## orthorhombic Al1 As1 In3 P3 (Amm2), +2.4% (010) biaxial strain
DFT-r2SCAN results
remark: without LO-TO splitting
highest-frequency Γ mode without LO–TO splitting: 389 1/cm

## trigonal S5 Se1 Sn1 Zr2 (P3m1)
r2SCAN+D3(BJ) results
remark: without LO-TO splitting
highest-frequency Γ mode without LO–TO splitting: 355 1/cm

## rhombohedral C2 Ge1 Si1 (R3m), uniaxial strain ε = +1% along [0001]
DFT-PBEsol results
remark: without LO-TO splitting
highest-frequency Γ mode without LO–TO splitting: 911 1/cm

## orthorhombic Ga2 Ir1 (Immm)
DFT-HSE06 results
remark: without LO-TO splitting
highest-frequency Γ mode without LO–TO splitting: 265 1/cm

## rhombohedral Ga4 In1 P4 Sb1 (R3m)
PET-MAD-S 1.6 (machine-learned potential) results
remark: without LO-TO splitting
highest-frequency Γ mode without LO–TO splitting: 381 1/cm

## trigonal Hg1 Se2 Zn1 (P3m1), constrained to the HgZnS2 lattice
DFT-r2SCAN results
remark: without LO-TO splitting
highest-frequency Γ mode without LO–TO splitting: 273 1/cm

## hexagonal Hf1 N6 Nb5 (P-6m2)
MACE-MPA-0 (machine-learned potential) results
remark: without LO-TO splitting
highest-frequency Γ mode without LO–TO splitting: 612 1/cm

## orthorhombic H3 Na2 Rb1 (Immm), uniaxial strain ε = +1.5% along [001]
DFT-PBEsol results
remark: without LO-TO splitting
highest-frequency Γ mode without LO–TO splitting: 853 1/cm

## trigonal I1 Ir1 Te1 (P3m1)
rev-vdW-DF2 results
remark: without LO-TO splitting
highest-frequency Γ mode without LO–TO splitting: 194 1/cm

## 2-MnP4 (P-1), -2% biaxial strain in the (010) plane
DFT-r2SCAN results
remark: without LO-TO splitting
highest-frequency Γ mode without LO–TO splitting: 573 1/cm

## tetragonal Hg4 Se2 Te3 Zn1 (I-4m2)
DFT-PBEsol results
remark: without LO-TO splitting
highest-frequency Γ mode without LO–TO splitting: 178 1/cm

## orthorhombic Al1 Cr1 (Cmcm)
PET-OMat-S (machine-learned potential) results
remark: without LO-TO splitting
highest-frequency Γ mode without LO–TO splitting: 425 1/cm